a threefold-coordinated Si with two C and one O neighbours near the SiO2/3C-SiC(001) interface (0.7 Å into the 3C-SiC from interface 1, total charge 0, reaction: Si• + H2 → Si-H + H) was studied in RPBE (remark: one path at one site in one model; the same calculation in HSE06 missed its lab check), where its formation energy of the initial state from the neutral dangling bond and gas-phase H2 equals 0.66 eV, its ETS − E(DB⁰) − E(H2, gas) equals 1.51 eV and its reaction energy at infinite separation of reactants and products equals 1.11 eV.